We ran DFT-PBEsol on CaPtSi3 [I4mm, no. 107] and found that its DOS within ~0.4 eV of EF is 0.283 states/eV per atom.

When PbSnSTe(11-20) surface [R3m, no. 160] (6.5 Å thick layer) is calculated with DFT-PBEsol, the calculated min. direct gap is 0.510 eV.

We ran DFT-PBEsol on the (001) surface of ZrNi4As2 [P42/mnm] (3.7 Å film) and found that its average nearest-neighbour interatomic distance is 2.370 Å, its slab thickness between the outermost nuclei is 2.535 Å and its shortest interatomic distance is 2.329 Å.

We ran EAM (force field) on ordered Zr0.5Ti0.5 [C2/m, no. 12] and found that its average volume per atom is 20.2 Å³/atom.

When Ti_Mg in LiMgPtSn [F-43m, no. 216] (substitution level 1/8) is calculated with DFT-PBEsol (remark: doubtful), the ΔE_sub is -0.14 eV.

We ran MACE-MPA-0 (machine-learned potential) on neutral V_Sn (site 1 of 2) in ordered Sn0.5Ge0.25Si0.25O2 [Cmm2, no. 35] (vs. pure elements, 24 atoms/cell) and found that its E_form is 10.41 eV.

We ran DFT-PBE on the (11-20) surface of GaAlO3 [R-3] (9.9 Å film) and found that its valence band maximum below the vacuum level is 7.05 eV.

We ran DFT-PBEsol on LiSbS2(001) surface [C2/c, no. 15] (8.2 Å thick layer) (remark: doubtful) and found that its surface energy is 0.33 J/m².

When Ga_Zn (site 2 of 2) in ordered Hg0.5Zn0.5Se [P3m1, no. 156] (substitution level 1/8) is calculated with DFT-PBE, the unit-cell edge length a is 4.249 Å, the cell parameter along the c axis is 14.04 Å, the ⟨d⟩ from the doped site to its 4 NNs is 2.556 Å and the change in cell volume per atom is 1.126 %.

When a neutral Ge vacancy (next to 6 Br) in Ge3Br2I4 [P-3m1] (36-atom cell, from the pure elements) is calculated with DFT (LDA) (remark: doubtful: it includes the strain energy of another functional's geometry), the E_form is 2.37 eV.

We ran DFT-PBEsol on hexagonal MoP and found that its DOS within ~0.2 eV of EF is 0.403 states/eV per atom and its ⟨vF⟩ is 6.075 10⁵ m/s.

When tetragonal CaTiO3 [I4/mcm] is calculated with DFT-PBE, the E_f is -3.10 eV per atom. Experiment gives CaTiO3 (Pnma) a formation enthalpy of -1660.6 kJ/mol (298 K).